DFT results

r2SCAN+rVV10 run on tricarbonyl(2,3-dimethylbutadiene)ruthenium adsorbed on bare Co(0001), coverage 0.68 per nm², intact finished: shortest bond from adsorbate Ru to surface Co = 2.54 Å, shortest bond from adsorbate C to surface Co = 1.85 Å, shortest bond from adsorbate O to surface Co = 2.15 Å, largest change in Ru-C bond length on adsorption = 0.246 Å, largest change in C-O bond length on adsorption = 0.074 Å, largest change in C-C bond length on adsorption = -0.014 Å